Simulation summary

OFR2 predicts that HfFeNi6 (P4/mmm, #123) (uniaxially strained by -1% along [001]) has a calculated bandgap of 0.00 eV.
HSE06 gives PtPd2Ga (P4/mmm, #123) a density of states within about 0.2 eV of the Fermi energy of 0.524 states/eV per atom and a ⟨vF⟩ of 5.472 10⁵ m/s.
PET-OMat-S (machine-learned potential) gives AuSn5Sb4 (I4/mmm, #139) (remark: without LO-TO splitting) an ω_max(Γ) of 125 cm^-1.
PBEsol predicts that YScCTe (P63mc) (remark: without LO-TO splitting) has an ω_max(Γ) of 464 cm^-1.
vdW-DF2 gives Ru3NiSi4 (R3, #146) a density of states within about 0.2 eV of the Fermi energy of 0.653 states/eV per atom.
v2-sregTM gives Cr3Rh4 (I4/mmm, #139) (-3% biaxial strain parallel to (001)) a calculated bandgap of 0.00 eV.
BEEF-vdW predicts that TiNb2TaSi4 (Pmm2) (remark: doubtful) has a density of states within about 0.2 eV of the Fermi energy of 0.434 states/eV per atom.
BEEF-vdW predicts that CaLaPd2As2 (P-3m1, #164) (-1.5% biaxial strain parallel to (0001)) has a density of states within about 0.2 eV of the Fermi energy of 0.242 states/eV per atom.
r²SCAN+rVV10 predicts that NbWMoS6 (P3m1) has a bulk modulus B0 of 58 GPa.
MACE-MPA-0 (machine-learned potential) gives Ga2BiSbO8 (Immm) an isotropic shear modulus μ (Hill approximation) of 79.89 GPa, a polycrystalline Young's modulus (Hill) of 206.9 GPa, a Hill-averaged Poisson ratio of 0.295, a longitudinal sound speed in the polycrystalline material of 6.256 km s⁻¹, a transverse wave speed cT in a polycrystalline solid of 3.374 km s⁻¹ and a θD from the mean sound velocity of 492.6 K.
vdW-DF-C09 gives Mg6NAsBi2 (Fm-3m, #225) a calculated lowest direct bandgap of 0.262 eV.
PBEsol gives Au2CdGeS4 (Pmn21, #31) (-0.8% biaxial strain parallel to (100)) (remark: doubtful) a directionally averaged hole effective mass (harmonic mean) of 0.714 m_e.
MGGAC gives triclinic tetrathiafulvalene (C6H4S4) (under 0.5 GPa) (remark: doubtful) an effective mass of electrons of 2.48 m_e.
PBEsol predicts that Al2SnTe (I-42d, #122) (constrained to the Al2SnSe lattice) has a directionally averaged hole effective mass (harmonic mean) of 0.222 m_e, an isotropic shear modulus μ (Hill approximation) of 22.50 GPa, a polycrystalline Young's modulus (Hill) of 61.35 GPa, a stiffness matrix element C11 of 92.46 GPa and a stiffness matrix element C12 of 67.47 GPa.
r²SCAN+rVV10 predicts that Zr2WTe6 (C2/m, #12) has a calculated bandgap of 0.00 eV.
HSE12 gives Mg3Cd4Se7 (R3m, #160) a cell volume per atom of 27.7 Å^3/atom.
PET-OMat-S (machine-learned potential) predicts that ordered CdS0.75Se0.25 (Pmn21, #31) has an enthalpy of formation of -0.64 eV atom⁻¹.
MS2 predicts that GeC (P-6m2, #187) has a density of states within about 0.2 eV of the Fermi energy of 0.347 states/eV per atom and a ⟨vF⟩ of 10.32 10⁵ m/s.
PBEsol+DMFT gives TiAl7 (Fm-3m, #225) (-1% biaxial strain parallel to (001)) a maximum PM-phase persistent d-shell moment of 0.271 μ_B, a max. instantaneous d moment of 1.703 μ_B and a quasi-particle mass in units of the bare band mass of 1.101.
r²SCAN gives Pb2LaNbO6 (C2/m) an effective mass of electrons of 0.38 m_e.
r²SCAN gives ordered BeSiSb0.5As1.5 (C2, #5) a cell volume per atom of 20.3 Å^3/atom.
PET-OMat-S (machine-learned potential) gives In5N2Sb3 (Imm2, #44) (remark: doubtful: it relaxed to a cell whose proportions differ from the given one's by over 8%) a cell volume per atom of 24.3 Å^3/atom.
HSE06 gives LuScNi2Ga4 (Amm2, #38) a density of states within about 0.2 eV of the Fermi energy of 0.311 states/eV per atom.
r²SCAN gives Hf3Zr3PtPd (R3) a unit-cell edge length a of 7.676 Å, a lattice constant c of 9.391 Å, a theoretical density of 11.54 g/cc and a mean nearest-neighbor separation of 2.770 Å.
PBEsol+DMFT predicts that LaPd4Ag (F-43m, #216) has a maximum PM-phase persistent d-shell moment of 0.046 μ_B, a max. instantaneous d moment of 0.697 μ_B and a quasi-particle mass in units of the bare band mass of 1.051.
PBEsol gives YCuCoGe2 (I-4m2, #119) an enthalpy of formation of -0.57 eV atom⁻¹.
PET-OMat-S (machine-learned potential) predicts that FeB2 (R-3m) has an enthalpy of formation of -0.17 eV atom⁻¹.
r²SCAN gives Sr4Ag3Sn (Pmm2, #25) a unit-cell edge length a of 4.522 Å, a b lattice parameter of 4.834 Å, a lattice constant c of 11.97 Å, a theoretical density of 5.031 g/cc, a mean nearest-neighbor separation of 3.140 Å and a shortest Sn–X distance (X in the first shell) of 2.949 Å.
AM05 predicts that Ni3Co2 (Cmmm, #65) has a total magnetic moment per atom of 1.05 Bohr magnetons per atom.
r²SCAN gives Pd2AgCu2In (P-6m2, #187) a theoretical density of 10.23 g/cc, a mean nearest-neighbor separation of 2.601 Å, a unit-cell edge length a of 4.374 Å, a lattice constant c of 5.510 Å and an average distance from the Pd site to its 14 nearest neighbors of 2.859 Å.
HSE06 predicts that CoMn7 (Fm-3m, #225) (remark: not the ground state; doubtful) has a bulk modulus B0 of 306 GPa.
PET-OMat-S (machine-learned potential) predicts that NbCr4Mo5 (P4/mmm, #123) has a bulk modulus B0 of 229 GPa.